Simulation summary

According to PBEsol, B_C in HfWC (P3m1, #156) (site fraction 1/9) has a density of states within about 0.4 eV of the Fermi energy of 0.512 states/eV per atom.

According to PBEsol, Ga_Fe in FePtPdNi (Pmmm, #47) (dopant: Ga, 25%) has a density of states within about 0.4 eV of the Fermi energy of 0.862 states/eV per atom, a spin polarization near E_F of -42.40 %, a net magnetic moment of the simulation cell (spin only) of 14.36 Bohr magnetons and a highest spin moment of any atom of 3.106 Bohr magnetons.

At the LDA level, Si_Co× in CoNi2Si6 (P-3m1, #164) (supercell of 36 atoms) shows a density of states within about 0.4 eV of the Fermi energy of 0.300 states/eV per atom.

According to LDA, Sb_Sn in romarchite (SnO) (dopant: Sb, 25%) has a density of states within about 0.4 eV of the Fermi energy of 0.203 states/eV per atom.

According to LAK, Sc2AlRu3 (P-3m1, #164) has a density of states within about 0.4 eV of the Fermi energy of 0.765 states/eV per atom.

According to PBEsol, a neutral Sr vacancy (17-fold site) in Sr3Zn4Sb4 (C2/m) (33-atom cell) has a density of states within about 0.4 eV of the Fermi energy of 0.346 states/eV per atom.

According to LAK, Pd6NiPtGe4Si4 (Cm, #8) has a density of states within about 0.4 eV of the Fermi energy of 0.249 states/eV per atom.

According to r2SCAN+rVV10, ordered Zr0.5Ti0.5Si (P21/m, #11) has a density of states within about 0.4 eV of the Fermi energy of 0.345 states/eV per atom.

According to r2SCAN+rVV10, Ru2CoAl3 (Cmmm, #65) (remark: doubtful) has a density of states within about 0.4 eV of the Fermi energy of 0.585 states/eV per atom.

According to TPSS, Co3Cu (Pm-3m, #221) has a density of states within about 0.4 eV of the Fermi energy of 0.995 states/eV per atom, a spin polarization near E_F of -71.96 % and a highest spin moment of any atom of 1.732 Bohr magnetons.

At the r2SCAN level, Sc (Fm-3m) shows a density of states within about 0.4 eV of the Fermi energy of 1.798 states/eV per atom, a Hill-averaged shear modulus G_H of 18.88 GPa, a Young's modulus (Voigt–Reuss–Hill average) of 50.64 GPa, a single-crystal elastic constant C11 of 62.01 GPa, a single-crystal elastic constant C12 of 48.52 GPa and a single-crystal elastic constant C44 of 36.44 GPa. In the lab, Sc (P63/mmc) shows a shear modulus of 29.4 GPa (298 K) and a Young's modulus of 75.2 GPa (298 K).

At the LDA level, S_Br in La3GaBr3 (Pm-3m, #221) (site fraction 1/12) shows a density of states within about 0.4 eV of the Fermi energy of 0.256 states/eV per atom.